Calculated properties

crystal	symmetry	case	method	remark	result
wurtzite GaN	P63mc	As on N's site next to interstitial N, net spin 0 μB at charge +3 and 1 μB at charge +2	r²SCAN	it has rearranged away from the named sites; one charge is never the lowest (negative U); one vibration describes it poorly; such values missed their lab check	Huang–Rhys factor S for relaxation in charge state +3 from the geometry of charge state +2 50; energy of the effective phonon mode at charge +3, 1D configuration coordinate for the +3/+2 transition 24 meV; energy of the effective phonon mode at charge +2, 1D configuration coordinate for the +3/+2 transition 16 meV
bare GaAs(110)	-	C atom (in C6H18N3Ti; bonded to 3 H and N; one of 6 alike) of the adsorbed product of the step Ti(NMe2)4 → Ti(NMe2)3* + NMe2*, coverage 0.74 per nm²	r2SCAN+rVV10	the product may have lower forms	shortest C–H bond 1.09 angstrom; d_max(C–H) 1.10 angstrom; bond length d(C-N) 1.48 angstrom; Δz above the uppermost heavy atom of the adsorbate-free surface 2.6 angstrom